Calculations on Y3Ni4Ga4 (I-43m) with r2SCAN yield an average Bader volume of Y of 16.8 Å3, an average Bader volume of Ni of 15.2 Å3 and an average Bader volume of Ga of 20.2 Å3. Calculations on hexagonal Zr$_{4}$InSnC$_{2}$ (P$\bar{6}$m2) with r2SCAN yield an optical absorption per unit volume of a small spherical particle in water between 400 and 700 nm of 15 μm²/μm³ and an optical absorption per unit volume of a small spherical particle in water between 700 and 1350 nm of 5.4 μm²/μm³. With r2SCAN+rVV10, we obtain for monoclinic RbGeH$_{2}$ (C2) a ΔE$_{f}$ of -0.19 eV/atom. With r2SCAN, we obtain for NaCdVO4 (Cmcm) an energy above the convex hull of 63 meV per atom, a cohesive energy E$_{c}$ of 4.73 eV/atom and a density of 4.37 g/cc. Calculations on tetragonal SrMgPdSn$_{2}$ (I$\bar{4}$m2) with r2SCAN yield a reflectivity (450 nm) of 49 %, a reflectivity (550 nm) of 44 %, a reflectivity (633 nm) of 42 % and a reflectivity (650 nm) of 41 %. With r2SCAN, we obtain for monoclinic LiCdInO$_{3}$ (P2$_{1}$/m) an average Bader charge of Li of 0.91 e, an average Bader charge of Cd of 1.24 e, an average Bader charge of In of 1.88 e and an average Bader charge of O of -1.34 e. With r2SCAN, we obtain for FePd6Ga (P4/mmm) an average interband ε₂ between 800 and 2500 nm of 47. Calculations on orthorhombic IrCu$_{4}$Zn$_{3}$ (Immm) with r2SCAN yield a D(E$_{F}$) of 0.27 per eV per atom. With r2SCAN, we obtain for TaV6Mo2 (C2/m) an average Bader volume of Ta of 17.2 Å3, an average Bader volume of V of 12.5 Å3 and an average Bader volume of Mo of 18.5 Å3. With r2SCAN, we obtain for trigonal PbTiWO$_{6}$ (P$\bar{3}$1c) a 5d orbital population per W atom (occupied states) of 3.0, an occupied W 5d band center relative to the valence band maximum of -5.45 eV, a 2p orbital population per O atom (occupied states) of 4.9 and an occupied O 2p band center relative to the valence band maximum of -3.53 eV. Calculations on LiTbW2O8 (P2/c) with HSE06 (remark: 4f levels left out) yield a calculated lowest direct bandgap of 5.20 eV, a calculated fundamental gap including spin–orbit effects of 5.07 eV and a calculated SOC-corrected minimum direct gap of 5.16 eV. With r2SCAN, we obtain for triclinic CsNa$_{3}$PbO$_{4}$ (P$\bar{1}$) an electron effective mass m* of 0.51 m_e. Calculations on Ti6Co5 (Cmmm) with r2SCAN yield a B$_{0}$ of 141 GPa. Calculations on tetragonal Rb$_{2}$SeI$_{2}$Br$_{4}$ (I4/m) with r2SCAN+rVV10 yield an ab-plane effective electron mass of 0.44 m_e and a m$_{e}$* along c of 0.25 m_e. Calculations on orthorhombic Na$_{5}$MnS$_{4}$ (Pmmn) with r2SCAN shifted to the HSE06 gap yield a calculated absorption onset relative to the band gap of 0.09 eV, a direct absorption onset at α = 10 μm⁻¹ of 1.45 eV, an α$_{dir}$(589 nm) of 12 per μm and an ideal solar cell efficiency for a 0.5 μm thick absorber with direct absorption only of 28.2 %. With r2SCAN, we obtain for V6AlSb (Amm2) a 3d orbital population per V atom (occupied states) of 4.0, a band center ε_3d − E$_{F}$ of occupied V states of -1.62 eV, a 3p orbital population per Al atom (occupied states) of 2.6, a band center ε_3p − E$_{F}$ of occupied Al states of -2.79 eV, a 5s orbital population per Sb atom (occupied states) of 1.5 and a band center ε_5s − E$_{F}$ of occupied Sb states of -11.10 eV.